Simulation summary

1. α-quartz SiO2 [P3221], C on O's site next to interstitial K, net spin 2 μB at charge +1 and 1 μB at charge 0, in a metastable form at charge +1: hybrid DFT (HSE06) configuration coordinate displacement ΔQ for the +1/0 transition 8.18 amu^½ Å, maximum ionic displacement between the +1 and 0 charge states 1.14 Å